Simulation summary

FeSb2O6 (100) surface in P4_2/mnm, slab thickness = 7.0 Å by HSE => net moment 0.45 μB per atom
MnGeO3 in C2/c, (001) surface, 7.7 Å film by r²SCAN (remark: not the ground state) => net moment 1.00 μB per atom